With hybrid DFT (HSE06), we obtain for the NbNi$_{4}$ (100) surface [Imma] (d$_{slab}$ = 7.6 Å) an electron work function of 4.51 eV. Calculations on a (100) film of CaZn2AlSi (about 12 Å thick ({100} on the underlying tetragonal axes), with Sr for the outermost Ca) with hybrid DFT (HSE06) yield an electron work function of 3.71 eV. Calculations on the Zr$_{2}$Ge (100) surface [P4/nmm] (d$_{slab}$ = 9.8 Å) with DFT (r2SCAN) yield an electron work function of 3.62 eV. With SOGGA, we obtain for a film, in (0001) orientation, of Pd$_{3}$Cu (roughly 9 Å in thickness, outermost Cu sites occupied by Mn) an electron work function of 4.98 eV. Calculations on the Y$_{6}$BS$_{5}$ (010) surface [C2/m] (d$_{slab}$ = 11.6 Å) with r2SCAN+SOC yield an electron work function of 2.39 eV. With DFT (r2SCAN), we obtain for the La$_{4}$AsTe$_{3}$ (10-10) surface [R-3m] (d$_{slab}$ = 5.1 Å) an electron work function of 2.94 eV. With optB88-vdW, we obtain for a (110) film of CrRuIrGa (about 10 Å thick, with Mo for the outermost Cr) an electron work function of 4.73 eV. With r2SCAN+rVV10, we obtain for the Co$_{5}$Ni$_{2}$ (001) surface [C2/m] (d$_{slab}$ = 16.2 Å) an electron work function of 4.32 eV. With TM, we obtain for a film, in (110) orientation, of TaAu$_{2}$Cu (around 8 Å in thickness) an electron work function of 4.61 eV. With hybrid DFT (HSE06), we obtain for the Sc$_{4}$IrCu$_{2}$In (11-20) surface [R-3m] (d$_{slab}$ = 7.0 Å) an electron work function of 3.72 eV. With DFT (r2SCAN), we obtain for the CoPt$_{2}$Cu$_{4}$ (010) surface [Immm] (d$_{slab}$ = 5.4 Å) an electron work function of 4.91 eV. With DFT (r2SCAN), we obtain for the (110) surface of Hf4ZrC2N3 [I4mm] (9.1 Å film) an electron work function of 2.50 eV.